DFT results

compound, space group, theory, remark, magnetization M [μB/atom]
Ti8O15, P-1, DFT-r2SCAN, the magnetic order is undecided, 0.1
ZnH₂O, P3m1, r²SCAN+rVV10, -, 0.0
Al₇TlP₈S₃₂, P4̄, HSE06+D3, -, 0.0
W₇RuZr₂₄N₄₈, Cm, DFT-r2SCAN, the magnetic order is undecided, 0.0